r²SCAN+rVV10 gives CaMg2As2 (P-3m1) a density of 3.43 g/cm³, an energy above competing phases of -112 meV/atom and a cohesive energy of 3.53 eV/atom. When it is measured, the density is 3.4 g/cm³ (Al2CaSi2 type, X-ray density). r²SCAN+rVV10 gives Mg2Ga2Te2S3 (P-3m1) a density of 4.16 g/cm³, an energy above competing phases of 22 meV/atom and a cohesive energy of 3.69 eV/atom. r²SCAN gives PrRe4Si2 (Cmmm) a density of 12.97 g/cm³, an energy above competing phases of 10 meV/atom and a states at Fermi level of 0.61 per eV per atom. r²SCAN+rVV10 predicts that BaZnCl4 (I4_1/a) has a density of 3.48 g/cm³, an energy above competing phases of -2 meV/atom and a cohesive energy of 3.75 eV/atom. r²SCAN gives Sr2Mn2O5 (Pbam) a density of 5.40 g/cm³, an energy above competing phases of -24 meV/atom and a cohesive energy of 5.33 eV/atom. r²SCAN predicts that Fe7Ni5 (Cmmm) has a density of 8.29 g/cm³, an energy above competing phases of 55 meV/atom, a cohesive energy of 4.70 eV/atom and a states at Fermi level of 0.69 per eV per atom. r²SCAN predicts that TaMo3Ga2C2 (P3m1) has a density of 9.72 g/cm³, an energy above competing phases of 69 meV/atom, a cohesive energy of 5.95 eV/atom and a states at Fermi level of 0.53 per eV per atom. r²SCANh predicts that Dy2SnS5 (Pbam) has a density of 6.07 g/cm³ and an energy above competing phases of 20 meV/atom. r²SCAN gives Sc2FeSi2 (C2/m) a density of 4.07 g/cm³, an energy above competing phases of -6 meV/atom and a states at Fermi level of 0.39 per eV per atom. r²SCAN+rVV10 gives Ga2TeS2 (I41md) a density of 4.34 g/cm³, an energy above competing phases of -18 meV/atom and a cohesive energy of 3.63 eV/atom. r²SCAN predicts that Zr6RuO (P-1) has a density of 7.19 g/cm³, an energy above competing phases of 56 meV/atom, a cohesive energy of 6.30 eV/atom and a states at Fermi level of 0.47 per eV per atom. r²SCAN+rVV10 gives RbSnTe2 (I4/mcm) a density of 5.28 g/cm³, an energy above competing phases of 36 meV/atom, a cohesive energy of 3.00 eV/atom and a states at Fermi level of 0.27 per eV per atom. r²SCAN gives La3AlBr3 (Pm-3m) a density of 4.81 g/cm³, an energy above competing phases of -18 meV/atom, a cohesive energy of 4.29 eV/atom and a states at Fermi level of 0.23 per eV per atom. r²SCAN predicts that Na3GeTaSi3O12 (Ia-3) has a density of 4.70 g/cm³, an energy above competing phases of 17 meV/atom and a cohesive energy of 5.83 eV/atom. r²SCAN gives Hf3B4 (Immm) a density of 11.83 g/cm³, an energy above competing phases of 10 meV/atom and a states at Fermi level of 0.24 per eV per atom. r²SCAN+rVV10 predicts that Sr3Ge2As4 (P2_1/c) has a density of 4.81 g/cm³, an energy above competing phases of -55 meV/atom and a cohesive energy of 3.88 eV/atom. r²SCAN gives La2FeRhSi2 (P-4m2) a density of 6.49 g/cm³, an energy above competing phases of 76 meV/atom, a cohesive energy of 5.27 eV/atom and a states at Fermi level of 0.77 per eV per atom. r²SCAN predicts that MoRu2 (C2/m) has a density of 11.62 g/cm³, an energy above competing phases of 53 meV/atom, a cohesive energy of 6.07 eV/atom and a states at Fermi level of 0.75 per eV per atom. r²SCAN+rVV10 predicts that CsSn6Te8 (Immm) has a density of 6.10 g/cm³, an energy above competing phases of 1 meV/atom, a cohesive energy of 3.16 eV/atom and a states at Fermi level of 0.45 per eV per atom. r²SCAN predicts that LuMg2Ir (Cmcm) has a density of 8.36 g/cm³, an energy above competing phases of 48 meV/atom, a cohesive energy of 4.23 eV/atom and a states at Fermi level of 0.51 per eV per atom. r²SCAN+rVV10 gives Sc5SiTe4 (I4/m) a density of 5.19 g/cm³, an energy above competing phases of 20 meV/atom, a cohesive energy of 4.85 eV/atom and a states at Fermi level of 0.43 per eV per atom. r²SCAN predicts that HfTi4N4 (C2/m) has a density of 7.11 g/cm³, an energy above competing phases of 53 meV/atom, a cohesive energy of 6.68 eV/atom and a states at Fermi level of 0.57 per eV per atom. optB86b-vdW predicts that TbBr (R-3m) has a density of 6.59 g/cm³ and an energy above competing phases of 56 meV/atom. r²SCAN predicts that Ba6Rh2Ag (P-31m) has a density of 4.68 g/cm³, an energy above competing phases of 21 meV/atom, a cohesive energy of 3.10 eV/atom and a states at Fermi level of 0.64 per eV per atom.